Computed values

ScSi2 (131) in Cmmm / r2SCAN / surface formation energy: 0.83 J m-2
MnCoP2 in Pmc2_1 / r2SCAN / heat of formation: -0.53 eV atom⁻¹
Mn2VO5 in C2/c / r²SCAN+U, from the elastic constants / longitudinal elastic wave velocity of the polycrystalline aggregate: 6.77 km s⁻¹ / transverse elastic wave velocity vt of the polycrystalline material: 3.68 km s⁻¹ / ΘD (elastic): 527 K
LaRh3P in P4mm / r2SCAN / heat of formation: -1.01 eV atom⁻¹